First-principles data

interstitial O near the interface of orthorhombic HfO2(100) on amorphous SiO2, 5.6 Å into the orthorhombic HfO2 from interface 2, bonded to 3 Hf + 1 O at charge 0, bonded to 3 Hf at charge -2 by r2SCAN meta-GGA (remark: one site in one model; shallow levels aren't counted) => stable charge state with the Fermi level at the VBM of orthorhombic HfO2 0.00 e, most stable charge state for EF at the conduction band minimum of orthorhombic HfO2 -2 e